Simulation summary

According to hybrid DFT (HSE06), Gd on a lattice site in germanium (Δμi = 0 for all elements, relative to the elemental phases) (remark: an unsure finite-size correction; not converged with the cell's size; the guest's 4f shell is frozen; not checked against measurements) has a formation energy (charge +1, Fermi level at VBM) of 1.61 eV and a formation energy (charge 0, Fermi level at VBM) of 1.65 eV.
At the PBEsol on HSE06 geometries level, Si<sub>Hf</sub>-V<sub>Hf</sub> in monoclinic HfO<sub>2</sub> [P2<sub>1</sub>/c] (charge -3, spin 1/2, about C1 symmetry, nucleus: Hf with 7 O at 2.04 to 2.27 Å, 4.28 Å from the atom with the most spin) shows a local spin population from Voronoi analysis of 0.001 electrons.
According to CCSD(T)//ωB97X-D3(BJ), cleavage of the AsFBr–F bond in gas-phase AsF<sub>2</sub>Br (remark: not checked against measurements) has a BDE(0 K) of 4.73 eV.
At the RPBE level, V<sub>Ni</sub>-mediated Mo<sub>Ni</sub> diffusion in B31 NiSi (path: the lowest for long-range travel along one line) (remark: a rival form or path lies close; not checked against measurements) shows a lowest eigenvalue of the saddle-point elastic dipole tensor relative to the orientation-averaged ground state (positive for lattice expansion) of 3.2 eV, a middle principal value of the elastic dipole difference between the transition state and the orientational average of the ground state, positive for expansion of 9.8 eV and a highest principal value of the activation elastic dipole tensor (saddle point minus orientation-averaged ground state, positive for expansion) of 14.4 eV.